ScSrAs (space group #129), (100) surface plane, 10.6 Å slab | r2SCAN+SOC | work function 3.19 eV
Hf₅S₂Se₆Te₂ (space group #156), Te-site P (PTe) (site 1 of 2), substituted fraction x = 1/6 | r2SCAN+D3(BJ) | lattice constant a 3.749 Å | lattice constant c 31.33 Å | mean distance from the doped site to its 3 nearest neighbours 2.559 Å | change in volume per atom -0.979 %
Ni₃IrSi₂ (space group #26), neutral vacancy on the Ir sublattice (VIr), 24-atom supercell, referenced to the pure elements | DFT-LDA (remark: doubtful: it includes the strain energy of another functional's geometry) | formation energy 1.76 eV
La4Ti3O12 (space group R-3), Au substituting for Ti (site 1 of 2), 1 in 6 | GGA-PBEsol | substitution energy 10.69 eV
Ag2InNiF8 (space group P2/m), neutral F vacancy (next to 1 In and 1 Ni), 24-atom cell | r²SCAN | density of states within about 0.4 eV of the Fermi level 0.325 states/eV per atom | spin polarisation near the Fermi level -7.22 % | net spin moment of the cell 3.877 μB | largest spin moment on one atom 1.764 μB
Zn₂Cd₃Te₅ (space group #8) | GGA-PBEsol | formation energy -0.38 eV per atom
AlRu₄Ta₃ (space group #166), (112̄0) surface plane, 8.7 Å slab | MACE-MPA-0 (machine-learned potential) | surface energy 2.05 J/m²
NbSe2IBr (space group P-1), Te substituting for I, 1 in 6 | DFT-LDA (remark: doubtful: it includes the strain energy of another functional's geometry) | substitution energy 1.57 eV
Al₂GaPSb₂ (space group #1) | r²SCAN | lattice constant a 4.193 Å | lattice constant b 7.271 Å | lattice constant c 11.09 Å
PtCo₃Fe (space group #11), (010) surface plane, 3.6 Å slab | r²SCAN | magnetic moment 1.95 μB per atom
La4Y3AlO12 (space group P-1) | GGA-PBEsol (remark: doubtful) | hole mass (harmonic mean over directions) 2.339 m_e
AlIn2GaN4 (space group I-4) | MACE-MPA-0 (machine-learned potential) | bulk modulus 137 GPa
VTiO₄ (space group #44), (010) surface plane, 9.4 Å slab | r²SCAN | largest spin moment on one atom 0.984 μB
Pd₈Pt₂Rh (space group #12), (110) surface plane, 11.2 Å slab | HSE | work function 5.05 eV
Ga5Al3Sb8 (space group Cm), Si substituting for Ga (site 2 of 3), 10% Si | MGGAC | calculated widest gap near the Fermi level 1.075 eV | calculated gap between filled and empty levels 0.000 eV
Co₆Ir₆WMoTa₂ (space group #44) | MACE-MPA-0 (machine-learned potential) | transverse speed of sound in a polycrystal 2.895 km/s | elastic Debye temperature 403.8 K
VB₂F₈ (space group #12), F-site O (O_F) (site 3 of 3), x_O = 6.25% | r2SCAN+D3(BJ) | net spin moment of the cell 5 μB | largest spin moment on one atom 2.435 μB
SrZn2AlSi (space group I4mm), (100) surface, 6.4 Å film | HSE12s (remark: doubtful) | density of states within about 0.2 eV of the Fermi level 0.406 states/eV per atom
CeCs₂I₆ (space group #225), (111) surface plane, 6.8 Å slab | r²SCAN | ionization energy 6.15 eV
MoW₂Ta₃ (space group #156), (112̄0) surface plane, 6.8 Å slab | r²SCAN (remark: doubtful) | density of states within about 0.2 eV of the Fermi level 0.936 states/eV per atom
SrGaTaO5 (space group C2/c) | MACE-MPA-0+D3(BJ) (machine-learned potential) | formation energy -2.91 eV per atom
TiHf₂SiO₈ (space group #35), neutral vacancy on the O sublattice (VO) (site 2 of 4), simulation box of 24 atoms | r²SCAN (remark: doubtful: a missing or small moment may come from starting with too little spin, or none) | calculated widest gap near the Fermi level 2.626 eV | calculated gap between filled and empty levels 0.275 eV
GeAl₂O₄ (space group #40), neutral Ge self-interstitial (Geᵢ), simulation box of 42 atoms | SCAN | calculated widest gap near the Fermi level 1.770 eV | calculated gap between filled and empty levels 1.770 eV
NiTi₂As (space group #2) | r²SCAN | density of states within about 0.4 eV of the Fermi level 0.768 states/eV per atom
Al₂PAs (space group #29), (100) surface plane, 3.4 Å slab | r²SCAN | surface energy 0.47 J/m²
Mo₄S₂Te₅Se (space group #6) | rVV10 | bulk modulus 43 GPa
Ca3MgO4 (space group Pmmm), N substituting for O (site 2 of 3), 1 in 16 | r²SCAN | net spin moment of the cell 1 μB
Li2SnS3 (space group Cmc21) | GGA-PBEsol | electron effective mass 0.46 electron masses
PbBa₂F₆ (space group #71) | r²SCAN | formation energy -3.64 eV per atom
SnIn₅Au₃ (space group #44), (010) surface plane, 13.9 Å slab | HSE | density of states within about 0.2 eV of the Fermi level 0.355 states/eV per atom
La2AuP2O (space group C2/m), (110) surface, 4.0 Å film | HSE | ionization energy 4.46 eV
Al₂Co₃Mo (space group #123), (101) surface plane, 13.1 Å slab | HSE (remark: doubtful: it includes the strain energy of another functional's geometry) | surface energy 2.97 J/m²